DFT results

When Li3GdAt6 [C2] is calculated with r²SCAN+rVV10, the V/N is 35.9 A^3/atom. We ran r2SCAN on orthorhombic Na2Zn2Si2O7 [Ama2] and found that its V/N is 12.3 A^3/atom. When CaPt4Si12 [Im-3] is calculated with r2SCAN, the V/N is 17.2 A^3/atom. When MnZrTe4 [P2/m] is calculated with r²SCAN+rVV10, the V/N is 29.0 A^3/atom. When La2Pt4AgGa3 [P-4m2] is calculated with r2SCAN, the V/N is 19.7 A^3/atom. We ran r2SCAN on Zr3Zn4Al2 [C2/m] and found that its V/N is 17.3 A^3/atom. When trigonal Lu2PbAt2 [P-3m1] is calculated with r²SCAN+rVV10, the V/N is 35.4 A^3/atom. We ran r2SCAN on MnRh2Zn [P4/mmm] and found that its V/N is 13.5 A^3/atom.